Crystal & Space group & Method & Result \\
\hline
Fe$_{2}$PtCo & I4/mmm & GGA-PBEsol & volume 12.1 Å³/atom \\
MoGeNi & I4mm & MACE-MPA-0 (machine-learned potential) & lowest zone-center optical phonon frequency (negative if imaginary) 80.38 cm-1 \\
zinc-blende SnC & F-43m & GGA-PBE & density ρ 6.594 g/cm³; avg. NN distance r$_{NN}$ 2.203 Å; unit-cell edge length a 5.087 Å; shortest Sn nearest-neighbor distance 2.203 Å \\
ZnNi$_{4}$O$_{7}$ & C2/c & r²SCAN & largest atomic spin magnetic moment 1.780 μB \\